F6MgMn [R-3], gap: HSE06, wavelength: 226, period: 91, width: 27, height: 137
functional: Meep, on r2SCAN+U with the gap of HSE06
wire-grid PER at 226 nm: 1.3 dB
WGP transmittance at 226 nm: 93 %